DFT results

Task: estimate the r²SCAN+rVV10 result for TaB2 [P6/mmm] (on the lattice of CrB2).
Answer: elastic constant C13 409.0 GPa, elastic constant C33 871.6 GPa, elastic constant C44 415.8 GPa, polycrystalline Poisson's ratio ν (Hill average) 0.246, speed of sound (longitudinal, polycrystalline) 8.450 km s⁻¹ and isotropic aggregate V_S 4.905 km s⁻¹

Task: estimate the PBEsol result for tetragonal Cr3Pt4Cu [P4/mmm] (remark: not the ground state).
Answer: elastic constant C13 181.6 GPa, elastic constant C33 399.6 GPa, elastic constant C44 156.5 GPa, polycrystalline Poisson's ratio ν (Hill average) 0.268, speed of sound (longitudinal, polycrystalline) 5.407 km s⁻¹ and isotropic aggregate V_S 3.046 km s⁻¹

Task: estimate the PBEsol result for rhombohedral MgNb2C [R3m].
Answer: elastic constant C13 64.13 GPa, elastic constant C33 205.7 GPa, elastic constant C44 66.96 GPa, polycrystalline Poisson's ratio ν (Hill average) 0.261, speed of sound (longitudinal, polycrystalline) 6.220 km s⁻¹ and isotropic aggregate V_S 3.537 km s⁻¹

Task: estimate the PBEsol result for AlBN2 [P3m1].
Answer: elastic constant C13 115.0 GPa, elastic constant C33 639.5 GPa, elastic constant C44 118.6 GPa, polycrystalline Poisson's ratio ν (Hill average) 0.264, Vickers hardness H_V from an empirical formula 21.41 GPa and speed of sound (longitudinal, polycrystalline) 11.53 km s⁻¹

Task: estimate the PBEsol result for tetragonal MnCd2 [P4/mmm] (in the MnAl2 lattice).
Answer: elastic constant C13 184.1 GPa, elastic constant C33 365.0 GPa, elastic constant C44 103.1 GPa, highest spin magnetic moment among all atomic sites 2.275 μ_B, polycrystalline Poisson's ratio ν (Hill average) 0.348 and speed of sound (longitudinal, polycrystalline) 5.795 km s⁻¹

Q: What does LDA give for hexagonal RbInAsH [P63mc]?
A: The elastic constant C13 is 19.24 GPa, the elastic constant C33 is 41.01 GPa, the elastic constant C44 is 23.05 GPa, the polycrystalline Poisson's ratio ν (Hill average) is 0.245, the speed of sound (longitudinal, polycrystalline) is 3.671 km s⁻¹ and the isotropic aggregate V_S is 2.134 km s⁻¹.

Q: What does r2SCAN give for tetragonal MnIrCoAl [P4/nmm]?
A: The elastic constant C13 is 134.5 GPa, the elastic constant C33 is 263.1 GPa, the elastic constant C44 is 130.3 GPa, the highest spin magnetic moment among all atomic sites is 3.540 μ_B, the μ_orb of the most magnetic element is 0.035 μ_B and the polycrystalline Poisson's ratio ν (Hill average) is 0.268.

Task: estimate the r2SCAN result for rhombohedral CdAlSbSe [R3m].
Answer: elastic constant C13 31.95 GPa, elastic constant C33 100.8 GPa, elastic constant C44 20.37 GPa, polycrystalline Poisson's ratio ν (Hill average) 0.304, speed of sound (longitudinal, polycrystalline) 4.178 km s⁻¹ and isotropic aggregate V_S 2.217 km s⁻¹